Simulation summary

Calculations on a C atom (bonded to O and 2 C, and to O of the surface) of intact adsorbed hexafluoroacetylacetone (enol) on bare (0001)-oriented slab of hexagonal La2O3 (surface coverage 0.83 nm⁻²) with r2SCAN ΔSCF on r2SCAN+rVV10 geometries (remark: not checked against measurements) yield an initial-state part of the C 1s shift (relative to C bonded to O and 2 C in gaseous Hhfac, 1.23, 1.43 and 1.54 Å from its heavy neighbours) of -0.25 eV.